First-principles data

Q: What does hybrid DFT (HSE06) give for diffusion of interstitial Ge in diamond-cubic Si (neutral charge state)?
A: The migration energy barrier for 3D percolation is 0.56 eV.